## bare Cu(111), surface Cu atom (bonded to H and 9 Cu, and to Ge of the adsorbate; 0.1 Å above the adsorbate-free surface's top heavy atom; one of 2 alike) beside intact adsorbed GeH2, coverage 1.14 per nm²
RPBE ΔSCF on r2SCAN+rVV10 geometries results
remark: its lab check passed, but had no case like this; at best metastable, as a reacted form is lower
Cu 2p3/2 core-level binding energy relative to E_F (calibrated against one experimental peak): 932.96 eV
Cu 2p3/2 relative binding energy (substrate line set to zero): 0.15 eV